Q: What does r2SCAN-D4//ωB97X-D3(BJ) give for gaseous SeOCl (name: chlorooxoselenium) (remark: not checked against measurements; a ground state's spin is unsure)?
A: The anion vertical detachment energy is 3.96 eV.

Task: estimate the CCSD(T)//ωB97X-D3(BJ) result for gaseous CrO2(NH2)2 (name: diamidodioxochromium) (remark: not checked against measurements; a large triples correction).
Answer: anion vertical detachment energy 2.52 eV

Q: What does B2GP-PLYP-D3(BJ)//ωB97X-D3(BJ) give for gaseous RhMeCl2 (name: dichloro(methyl)rhodium) (remark: not checked against measurements)?
A: The anion vertical detachment energy is 3.57 eV.

Q: What does ωB97M-V//ωB97X-D3(BJ) give for gaseous GeMe2 (name: dimethylgermanium) (remark: not checked against measurements)?
A: The anion vertical detachment energy is 0.51 eV.